Al2O3 on GaN(0001), N atom (bonded to 4 Ga at 1.89 to 1.96 Å; 3.4 Å from the defect's centre; 1.6 Å into the GaN from the interface at the Ga face (0001) of GaN) at an N vacancy with added F (charge 0; 0.4 Å into the GaN from the interface at the Ga face (0001) of GaN) in a stack by r²SCAN ΔSCF on HSE06 geometries (remark: atoms' shifts narrowly missed their lab check; one small model of the interface; the glass has partly ordered) → core-level N 1s binding-energy shift (relative to the mean line inside the GaN without the defect) 0.21 eV
amorphous SiO2 surface with OH at an areal density of 4.1 nm⁻², N atom (in C10H31N5Ta; bonded to H, 2 C and Ta) of reacted Ta(NMe2)5 (turned into C10H31N5Ta (with H from the slab, on O)), surface concentration Γ = 0.69 nm⁻² by PBEsol ΔSCF on r²SCAN+rVV10 geometries (remark: not checked against measurements; one small patch, and a learned potential made the glass; the surface is metastable, as it has a lower form; other products may be lower) → core-level N 1s binding-energy shift (relative to N bonded to 2 C and Ta in gaseous Ta(NMe2)5, a mean over 5 such atoms) 1.88 eV
Si3N4/Si(111), N atom (bonded to 3 Si at 1.76 to 1.80 Å; 5.1 Å from the defect's centre; 2.9 Å into the amorphous Si3N4 from the other interface) at an N vacancy (charge 0; spin moment 1 μB; 4.2 Å into the amorphous Si3N4 from the interface) in a stack by r²SCAN ΔSCF on HSE06 geometries (remark: atoms' shifts narrowly missed their lab check; one small model of the interface; the mean of any spin-split line; atoms move off their sites) → core-level N 1s binding-energy shift (relative to the mean line inside the amorphous Si3N4 without the defect) 0.15 eV
coherent epitaxial film of Al0.25Ga0.75N on the (0001) surface of GaN, N atom (bonded to 1 H at 1.00 Å and 3 Ga at 1.95 Å; bonded to the added H; 1.2 Å into the Al0.25Ga0.75N from the interface at the Ga face (0001) of GaN) at interstitial H (charge +1; 0.2 Å into the Al0.25Ga0.75N from the interface at the Ga face (0001) of GaN) in a stack by PBEsol ΔSCF on HSE06 geometries (remark: atoms' shifts narrowly missed their lab check; one small model of the interface; the alloy is an ordered stand-in) → core-level N 1s binding-energy shift (relative to the same atom without the defect) 1.09 eV, initial-state part of the N 1s shift (relative to the same atom without the defect) 0.71 eV, final-state (screening) part of the N 1s shift (relative to the same atom without the defect) 0.38 eV